Simulation summary

amorphous GaZnO_x (Ga/Zn = 2/1), Ga atom (bonded to 5 O; 3.05 Å from the defect) at interstitial H (charge -1; as a hydroxyl; nearest metals Ga at 2.4 Å, Ga at 2.6 Å, Ga at 2.8 Å, Ga at 2.9 Å and Ga at 3.1 Å) by LAK on r2SCAN geometries (remark: such values missed their lab check; a learned potential made the glass; metals trap two of the electrons) => ⁷¹Ga NMR quadrupolar coupling parameter C_Q 18.4 MHz
amorphous In-Ga oxide (In:Ga = 1:2), Ga atom (bonded to 4 O; to 5 O without the defect; 2.42 Å from the defect) at an O vacancy holding one H (charge +1; as H on metal; the missing O was bonded to 1 In and 2 Ga; nearest metals Ga at 1.7 Å, In at 2.2 Å, Ga at 2.4 Å, In at 3.2 Å and Ga at 3.6 Å) by HSE06 on r2SCAN geometries (remark: such values missed their lab check; a learned potential made the glass) => ⁷¹Ga NMR quadrupolar coupling parameter C_Q 19.4 MHz
amorphous In-Ga-Zn oxide (In:Ga:Zn = 2:3:1), Ga atom (bonded to 4 O at 1.81 to 1.87 Å) (the lower in coupling of 2 such), defect-free, quenched sample 4 by LAK on r2SCAN geometries (remark: such values missed their lab check; a learned potential made the glass) => ⁷¹Ga NMR quadrupolar coupling parameter C_Q -16.0 MHz
amorphous Ga-Zn oxide (Ga:Zn = 5:1), Ga atom (bonded to 4 O; 3.76 Å from the defect) at interstitial H (charge +1; as a hydroxyl; nearest metals Ga at 2.4 Å, Ga at 2.5 Å, Ga at 2.5 Å, Zn at 3.0 Å and Ga at 3.1 Å) by HSE06 on r2SCAN geometries (remark: such values missed their lab check; a learned potential made the glass; the sign means little, as η is near 1) => ⁷¹Ga NMR quadrupolar coupling parameter C_Q -31.3 MHz
amorphous InGaO_x (In/Ga = 1/5), Ga atom (bonded to 4 O; 3.77 Å from the defect) at an O vacancy (charge 0; the missing O was bonded to 3 Ga; nearest metals Ga at 1.4 Å, Ga at 1.6 Å, Ga at 2.8 Å, Ga at 3.2 Å and Ga at 3.4 Å) by r2SCAN meta-GGA (remark: such values missed their lab check; a learned potential made the glass) => ⁷¹Ga NMR quadrupolar coupling parameter C_Q 13.2 MHz, quadrupole asymmetry parameter η 0.34
amorphous In-Ga-Zn oxide (In:Ga:Zn = 1:4:1), Ga atom (bonded to 5 O; 3.82 Å from the defect) at an O vacancy holding one H (charge -1; as H on metal; the missing O was bonded to 1 In, 1 Ga and 1 Zn; nearest metals Ga at 1.5 Å, In at 1.8 Å, Zn at 2.3 Å, In at 3.4 Å and Ga at 3.6 Å) by HSE06 on r2SCAN geometries (remark: such values missed their lab check; a learned potential made the glass; metals trap two of the electrons, and in HSE06 such forms are almost never as stable as charge +1) => ⁷¹Ga NMR quadrupolar coupling parameter C_Q -14.4 MHz
amorphous InGaZnO_x (In/Ga/Zn molar ratio 1/3/2), Ga atom (bonded to 4 O at 1.79 to 1.90 Å), defect-free, quenched sample 8 by r2SCAN with semicore states (remark: such values missed their lab check; a learned potential made the glass) => ⁷¹Ga NMR quadrupolar coupling parameter C_Q -23.4 MHz
amorphous Ga2O3, Ga atom (bonded to 4 O; to 5 O without the defect; 2.21 Å from the defect) at an O vacancy holding one H (charge -1; as H on metal; the missing O was bonded to 3 Ga; nearest metals Ga at 1.9 Å, Ga at 2.0 Å, Ga at 2.2 Å, Ga at 3.0 Å and Ga at 3.2 Å) by HSE06 on r2SCAN geometries (remark: such values missed their lab check; a learned potential made the glass; metals trap two of the electrons) => ⁷¹Ga NMR quadrupolar coupling parameter C_Q 24.8 MHz